Computed values

Task: estimate the DFT-PBE result for monoclinic SnCuAg2 (No. 11) (-1.2% equibiaxial strain in (001)).
Answer: mean biaxial stress (tension positive) -0.724 GPa

Q: What does DFT-PBE give for PbSrTi2O6 (P4/mmm)?
A: The calculated bandgap energy is 1.9 eV.
Measurements on Pb0.5Sr0.5TiO3 (alloy) find an optical gap of 3.55 eV (film).

Q: What does HSE06@PBE give for γ-yttrium pyrosilicate (-0.75% equibiaxial strain in (001))?
A: The calculated minimum vertical band gap is 6.921 eV.

Q: What does optB88-vdW give for trigonal SnGeSi (No. 156) (uniaxial [0001] strain of -1.2%)?
A: The volume per atom is 27 A^3/atom.

Q: What does DFT-PBE give for B20 cobalt monosilicide (No. 198) (+1.5% equibiaxial strain in (111))?
A: The volume per atom is 11 A^3/atom.

Q: What does rev-vdW-DF2 give for orthorhombic silver difluoride (+2% equibiaxial strain in (001))?
A: The D(E) averaged from about 0.4 eV below to about 0.4 eV above E_F is 0.531 states/eV per atom, the total energy per atom referenced to zero strain is 3.310 meV atom⁻¹ and the mean biaxial stress (tension positive) is 2.174 GPa.

Task: estimate the PET-MAD-S 1.6 (machine-learned potential) result for monoclinic Al3GaIn2N6 (No. 8) ((001) plane strained biaxially by +1.5%, remaining dimensions unchanged).
Answer: total energy per atom referenced to zero strain 7.097 meV atom⁻¹ and mean biaxial stress (tension positive) 6.040 GPa

Q: What does PBE+D3(BJ) give for hexagonal gallium(II) sulfide (GaS) (No. 187) (remark: without LO-TO splitting)?
A: The top zone-centre optical mode is 368 1/cm.
Measurements on GaS (β, P63/mmc) find a highest zone-centre phonon of 357.6 cm⁻¹ (298 K, A1g mode, Raman).

Task: estimate the MACE-MPA-0 (machine-learned potential) result for hexagonal CoMn6Mo (No. 187).
Answer: G_Hill 45.74 GPa, VRH-averaged elastic modulus E 124.2 GPa, C11 219.1 GPa, C12 145.4 GPa, C13 71.42 GPa and C33 291.6 GPa

Q: What does DFT (r2SCAN) give for alpha-PbO2-type SnO2 (Pbcn) (-2.25% uniaxial strain along [100], other dimensions held)?
A: The lowest optical-branch frequency at the BZ center (negative for an imaginary mode) is 146.5 1/cm, the mean high-frequency relative permittivity is 4.125 and the static refractive index n(0) averaged over directions is 2.031.
In the lab, unstrained SnO2 (rutile, P42/mnm) shows an electronic permittivity of 3.92 (low temperature). In the lab, unstrained SnO2 (tetragonal, P42/mnm) shows a refractive index of 1.996 (at 589 nm).

Q: What does TPSS give for trigonal Pb2ZnNi (No. 164)?
A: The DOS at the Fermi level is 0.393 states/eV per atom.

Task: estimate the HSE06@PBE result for cubic In4CdMgO8 (No. 216) (uniaxial [110] strain of -3%).
Answer: calculated minimum vertical band gap 2.956 eV